First-principles data

[rev-vdW-DF2] step MoO₂Cl₂* + Si* → MoO₂Cl* + SiCl* on the Si-terminated (112) facet of the tetragonal phase of MoSi₂ (remark: this method missed its lab check; the surface itself rearranges): ETS − EIS, with the reactants adsorbed separately as the initial state = 0.66 eV